{"compound": "β-Si3N4(0001) surface with OH and NH densities of 6.0 and 6.0 nm⁻², respectively", "system": "reaction [C4H12NSi]* + Ru(tmm)(CO)3 → [C4H12NSi]Ru(tmm)(CO)2* + CO (Ru(tmm)(CO)3 = tricarbonyl(trimethylenemethane)ruthenium) at a full inhibitor layer of bis(dimethylamino)dimethylsilane (bound by SiMe2(NMe2)2 + H* → SiC4H12N* + C2H7N; 2.0 per nm²), 1.50 nm² surface unit cell", "method": "rev-vdW-DF2//r2SCAN+rVV10", "remark": "not checked against measurements; an unconfirmed saddle; the slab has a lower form", "transition-state energy relative to the separated reactants [eV]": 1.52, "reaction barrier from the adsorbed state [eV]": 1.87}
{"compound": "O-site N dopant in a-InGaZnO4", "system": "O position, pre-defect bond distances (Å): 1.90 (Ga), 2.13 (Zn), 2.18 (In), 2.25 (In)", "method": "DFT-HSE06", "remark": "a learned potential made the glass; not checked against measurements, and a related check on crystals missed; the RPA puts such levels lower in energy; one site in one model", "(+1/-1) level's depth below the conduction band minimum [eV]": 0.98}
{"compound": "Cu_3 supported on the 0.5 ML (2×1) phase of O chemisorbed in the threefold hollows of W(110)", "system": "minimum-energy configuration found, non-reacted with the surface", "method": "DFT-PBEsol", "remark": "the same calculation in r2SCAN+rVV10 missed its lab check", "energy gain per atom on clustering of isolated adatoms (positive if clustering is favourable) [eV]": 0.24, "detachment energy of one atom to an isolated adatom [eV]": 0.38, "energy per atom above the bulk-metal reference [eV]": 0.65, "average binding energy per atom of the supported cluster, free-atom reference (positive = bound) [eV]": 3.42}
{"compound": "CuI adsorbed on Al-terminated θ-CuAl2(001) precovered with 10.9 Al per nm²", "system": "1.46 nm² surface supercell", "method": "rev-vdW-DF2", "remark": "an adsorbed state may be short-lived; it may split as it lands", "nearest-neighbour Cu_ads–Al_surf distance [Å]": 2.46, "nearest-neighbour I_ads–Al_surf distance [Å]": 2.65, "d(Cu–I) in the adsorbate [Å]": 2.94}
{"compound": "oxygen vacancy near the GeO2/Ge(001) interface", "system": "0.6 Å into the amorphous GeO2 from interface 1, total charge +1, reaction: among the atoms of Ge-H-Ge, a step that breaks Ge-H and forms Ge-Ge and O-H", "method": "DFT-r2SCAN", "remark": "one path at one site in one model; may include a change elsewhere in the stack; the products have a lower arrangement; not checked against measurements", "reaction energy [eV]": 0.31}
{"compound": "bare Ru(0001)", "system": "C atom (bonded to 3 H and C) of intact adsorbed BuNH2, coverage 0.99 per nm²", "method": "PBEsol ΔSCF on r2SCAN+rVV10 geometries", "remark": "not checked against measurements", "core-level C 1s binding-energy shift (relative to C bonded to 3 H and C in gaseous BuNH2, after adding the adsorbate-free surface's work function) [eV]": -0.97}
{"compound": "F-terminated Si(100)-(2×1) (one F per dimer atom)", "system": "Al atom (in CH3AlCl; bonded to C and Cl, and to 2 F of the surface) of reacted AlMe2Cl (split into CH3AlClF (with F from the slab, on F) and CH3 (on Si)), surface coverage 0.85 nm⁻²", "method": "PBEsol ΔSCF on r2SCAN+rVV10 geometries", "remark": "its lab check passed, but had no case like this; its calibration, in a metal, may not carry over; other products may be lower", "EB(Al 2p3/2) (adsorbate-free surface E_vac = 0, calibrated to one experimental line) [eV]": 80.60}
{"compound": "gaseous TaCl4(OCH2CF3)", "system": "name: tetrachloro(2,2,2-trifluoroethoxo)tantalum", "method": "ωB97M-V//ωB97X-D3(BJ)", "remark": "not checked against measurements", "vertical IP [eV]": 11.07, "first adiabatic ionization energy (cation relaxes to a rearranged structure) [eV]": 9.93, "vertical electron affinity (VEA) [eV]": 1.76, "electron affinity E(optimized neutral) − E(optimized anion) [eV]": 2.54, "vertical detachment energy of the anion [eV]": 2.91}
{"compound": "Sr3In4Pb", "space_group": "Cmcm", "system": "crystal structure from r²SCAN, cell edges a, b, c in order of increasing length", "method": "HSE06 + Boltzmann transport with a constant mean free path", "remark": "the same calculation in r2SCAN missed its lab check; the mean Hall coefficient's sign depends on the scattering that is assumed; so anisotropic that a polycrystal's value can lie far from the mean", "weak-field ordinary Hall coefficient at 295 K with the magnetic field along the a axis [×10⁻¹⁰ m³/C]": -36.6, "ordinary Hall coefficient R0 at 295 K in a weak field parallel to b (negative for electron-like carriers) [×10⁻¹⁰ m³/C]": -14.6, "ordinary Hall coefficient R0 in the low-field limit (T = 295 K, H ∥ c, negative for electrons) [×10⁻¹⁰ m³/C]": 37.0, "directional mean of the ordinary Hall coefficient for ωcτ ≪ 1 at 295 K (RH < 0 for electrons) [×10⁻¹⁰ m³/C]": -4.77}
{"compound": "(0001) face of α-quartz (SiO2), originally adsorbate-free and capped by Si-O-Si bridges, with 1.4 × 10¹⁴ O atoms/cm² each replaced by 2 F", "system": "surface unit cell of 1.44 nm²", "method": "r2SCAN+rVV10", "Q_Bader (mean, before modification) of surface Si that ends up bonded to 1 added F [e]": 3.35, "Q_Bader (mean, after modification) of surface Si bonded to 1 added F [e]": 3.37, "mean d(Si–O) of intact back bonds, pre-modification, surface Si receiving 1 added F [Å]": 1.609, "average backbond length to O after the modification for surface Si bound to 1 of the added F (intact backbonds only) [Å]": 1.605}
{"compound": "H interstitial in amorphous Ga-Zn-O (Ga:Zn = 1:1)", "system": "charge: 0, H–Zn bonds: 1.67 Å and 1.90 Å, nearest O to H: 2.24 Å", "method": "DFT-r2SCAN", "remark": "a learned potential made the glass", "Bader net charge on hydrogen [e]": -0.17}
{"compound": "boron-doped wurtzite AlN (25% of cation sites)", "system": "0 GPa, Al36B12N48 quasirandom supercell, single configuration", "method": "DFT-r2SCAN", "longitudinal bulk acoustic wave velocity along the c axis, open circuit [km s⁻¹]": 11.15}
{"compound": "monoclinic (P21/c) Hf0.5Zr0.5O2 with N on 6.25% of the anion sites and compensating vacancies on 3.12% of the O sites", "system": "stress-free, one quasi-random Hf16Zr16O58N4 cell", "method": "DFT-PBEsol", "remark": "not checked against measurements", "relative energy with respect to the ferroelectric Pca2_1 phase [meV per formula unit]": -62.5}
{"compound": "+2 charged peroxide defect (self-trapped holes) in amorphous indium gallium zinc oxide (In:Ga:Zn = 10:1:1)", "system": "on atoms within a few Å of an O site at the top of the valence band, originally bonded to Ga at 1.90 Å, Zn at 2.07 Å, In at 2.20 Å, In at 2.27 Å, Fermi level at the conduction band minimum, against the perfect film", "method": "DFT-r2SCAN", "remark": "a learned potential made the glass; not checked against measurements, and a related check on crystals missed; one site in one model", "formation energy in charge state +2 [eV]": 1.65}
{"compound": "amorphous TiO2 with 4.1 OH per nm²", "system": "MoO2Cl2 adsorbed on a full inhibitor layer of aniline (bound by aniline + OH* → C6H6N* + H2O; 2.7 per nm²), less one molecule per cell,, 1.46 nm² cell, gas at 10 Pa", "method": "transition-state theory on HSE06-D3(BJ)//r2SCAN+rVV10", "remark": "not checked against measurements; one patch of a glass that a learned potential made; with estimated vibrations", "log10 of the equilibrium fractional coverage of the molecular (non-dissociated) precursor state at 400 °C, ignoring its reactions": -2.2}
{"compound": "strontium-doped Hf0.5Zr0.5O2, monoclinic P21/c polymorph, 3.12% cation-site substitution, 1.56% of O sites vacant as compensation", "system": "polar-phase (001) in-plane lattice, ε∥ = +1%, this phase in its lowest-energy epitaxial orientation, single quasirandom Zr16Hf15SrO63 supercell", "method": "HSE06 on r2SCAN+rVV10 geometries", "remark": "not checked against measurements", "theoretical E_gap (counting any defect levels) [eV]": 5.36}
{"compound": "B2 PdCu", "space_group": "Pm-3m", "system": "(110) top surface, current along [001], single crystal with fully diffuse surfaces", "method": "r2SCAN + a Boltzmann size-effect model", "remark": "not checked against measurements; its bulk resistivity comes from a calculation that missed its lab check", "ρ_film (5 nm, 295 K) [micro-ohm cm]": 10.7, "ρ_film (10 nm, 295 K) [micro-ohm cm]": 7.98, "ρ_film (20 nm, 295 K) [micro-ohm cm]": 6.24}
{"compound": "4H-carborundum", "space_group": "P63mc", "system": "complex formed by H at an interstitial site and a missing Si atom (H(i)–V(Si)), 4H polytype, charge -1, C3v symmetry, local vibrational mode: the 2nd highest of 3, a bend or wag of H across its bond to C, 2-fold degenerate", "method": "RPBE at r2SCAN's lattice", "remark": "the ground state's spin is unsure", "ω_harm [cm-1]": 1002}
{"compound": "D024 HfPd3", "space_group": "P63/mmc", "system": "r2SCAN structure", "method": "PBEsol + Boltzmann transport with a constant mean free path", "remark": "the same calculation in r2SCAN missed its lab check; a component's sign depends on the scattering that is assumed", "weak-field ordinary Hall coefficient at 295 K with the magnetic field along the a axis [×10⁻¹⁰ m³/C]": -2.84, "ordinary Hall coefficient R0 in the low-field limit (T = 295 K, H ∥ c, negative for electrons) [×10⁻¹⁰ m³/C]": 18.1, "directional mean of the ordinary Hall coefficient for ωcτ ≪ 1 at 295 K (RH < 0 for electrons) [×10⁻¹⁰ m³/C]": 4.15}
{"compound": "Ca–Xe pair (neutral atoms, isolated)", "system": "lowest state found, impact parameter b = 0, vs. Ecm", "method": "scalar-relativistic CCSD(T)", "remark": "not checked against measurements", "internuclear separation at closest approach for E = 1000 eV [Å]": 0.611, "internuclear separation at closest approach for E = 3000 eV [Å]": 0.4193}
{"compound": "a-HfO2/a-Al2O3 interface with a nearby oxygen vacancy", "system": "with the Fermi level at the a-HfO2 VBM and O2 molecules as reference state, 0.5 Å into a-Al2O3 from interface 2, bonds to 2 aluminum and 1 hafnium", "method": "HISS", "remark": "one site in one model; not checked against measurements", "defect formation energy in charge state +1 [eV]": 2.52, "defect formation energy in charge state 0 [eV]": 5.97, "defect formation energy in charge state -1 [eV]": 11.75, "defect formation energy in charge state -2 [eV]": 17.36}
{"compound": "anatase-type TiO2–ZrO2 superlattice with (001) stacking", "system": "3 and 1 cation planes in turn, stress-free, space group P21, the ideal anatase cell's axes a ≤ b, single domain at 0 K and fixed strain", "method": "DFT (LDA)", "remark": "the same calculation in r2SCAN+rVV10 missed its lab check; the cell is polar, so this may be a frozen ferroelectric's response", "isotropic average of the static dielectric tensor": 83.5, "static k value (out of plane)": 23.2, "εs along a": 114, "static relative permittivity along the b axis": 114, "static relative permittivity along the c axis": 23.2}
{"compound": "amorphous Al2SiO5", "system": "one H2 molecule, at one cell's lowest site, centred 2.48 Å from the nearest atom of the undisturbed glass, closest contact H to O 2.30 Å, at rest", "method": "r2SCAN+rVV10", "remark": "a learned potential made the glass; bonds of the glass change; counted from a lower form of the glass", "net AIM charge on the molecule [e]": 0.00, "bond length r of the molecule [Å]": 0.746, "maximum atomic displacement of the glass [Å]": 0.66, "distortion energy of the glass matrix [eV]": 0.02}
{"compound": "LuPt2Si2", "space_group": "I4/mmm", "system": "relaxed using the r2SCAN functional", "method": "PBEsol + Boltzmann transport with a constant mean free path", "remark": "the same calculation in r2SCAN missed its lab check", "295 K Hall concentration (unsigned, from the mean Hall coefficient) [×10²² cm⁻³]": 4.43, "Hall mobility per nm of mean free path at 295 K [cm² V⁻¹ s⁻¹]": 1.26}
{"compound": "In-Ga-Zn oxide (amorphous, 1:3:6 metal atomic ratio)", "system": "O atom (bonded to 1 Ga and 3 Zn; 3.99 Å from the defect) at interstitial H (charge -1; as a hydroxyl; nearest metals Ga at 2.4 Å, Zn at 2.6 Å, In at 2.7 Å, In at 2.7 Å and Zn at 3.0 Å)", "method": "HSE06 on r2SCAN geometries", "remark": "such values missed their lab check; a learned potential made the glass; metals trap two of the electrons, and in HSE06 such forms are almost never as stable as charge +1", "¹⁷O quadrupolar coupling constant C_Q [MHz]": -1.47}
{"compound": "an N vacancy near the interface of SiO2 on the polar faces of GaN", "system": "1.3 Å into the GaN from interface 1, the Ga face, (0001), of GaN against SiO2, at a site bonded to 4 Ga", "method": "TASK", "remark": "one site in one model; a metastable level in HSE06; the defect moves or rebonds away from this site; includes a wider rearrangement of the stack; not converged with the cell's size; the same calculation in HSE06 missed its lab check", "+3/+2 trap level above the GaN valence band edge [eV]": 1.44, "+2/+1 trap level above the GaN valence band edge [eV]": 1.22}
{"compound": "fluorine-doped silicate glass (SiOF) with 7 at% F (Si36F8O68 supercell)", "system": "one HCl molecule, diffusion bottleneck in one simulation cell, ring of 11 Si + 11 O, center 2.2 Å from the nearest unperturbed host atom, closest contact d(H–F) = 2.31 Å", "method": "r2SCAN on r2SCAN+rVV10 geometries", "remark": "not checked against measurements; the glass is a bond-switching model", "overall permeation barrier along the optimal minimum-energy path (MEP) through the glass, referenced to the isolated gas species [eV]": 0.88, "Ea for diffusion (highest transition state on the easiest route through the glass vs. the most stable site) [eV]": 1.04}
{"compound": "amorphous Al2O3 surface with an OH density of 7.2 nm⁻²", "system": "MoO2Cl2 adsorbed on a full inhibitor layer of ethanethiol (bound by EtSH + OH* → C2H5S* + H2O; 4.5 per nm²), less one molecule per cell,, 1.11 nm² surface unit cell", "method": "transition-state theory on r2SCAN+rVV10", "remark": "not checked against measurements; one patch of a glass that a learned potential made; the slab has a lower form; with estimated vibrations", "Arrhenius activation energy of molecular desorption at 400 °C [eV]": 1.17, "log10 of the prefactor of molecular desorption in s⁻¹ at 400 °C": 18.2, "log10 k_des (k_des in s⁻¹) for desorption of the intact molecule at 250 °C": 6.9, "log10 k_des (k_des in s⁻¹) for desorption of the intact molecule at 400 °C": 9.4, "log10 k_des (k_des in s⁻¹) for desorption of the intact molecule at 550 °C": 11.0}
{"compound": "excess Co atom in non-crystalline HfSiO4", "system": "charge q = +2, average of all cells", "method": "DFT-r2SCAN", "remark": "not checked against measurements; a learned potential made the glass", "Em for migration 10 Å away from the lowest-energy site [eV]": 1.72}
{"compound": "P21/c ZrO2 co-doped with 12.5% Ga on the cation sublattice and 6.25% F on the anion sublattice", "system": "0 GPa, Zr28Ga4O60F4 quasirandom supercell, single configuration", "method": "DFT-PBEsol", "remark": "not checked against measurements", "one third of the trace of the optical dielectric tensor": 5.05}
{"compound": "gaseous RhHCl2⁻", "system": "anion of: dichlorohydridorhodium", "method": "ωB97M-V//ωB97X-D3(BJ)", "spin multiplicity of the ground state": 2}
{"compound": "pristine monoclinic HfO2(-111)", "system": "O atom (bonded to N, and to Hf of the surface) of intact adsorbed N2O, surface coverage 0.76 nm⁻²", "method": "HSE06 ΔSCF on r2SCAN+rVV10 geometries", "remark": "not checked against measurements; less sure, as electrons probably drifted into a level that the hole pulls down", "O 1s CLS vs. N-bonded O in gas-phase N2O [eV]": -0.57}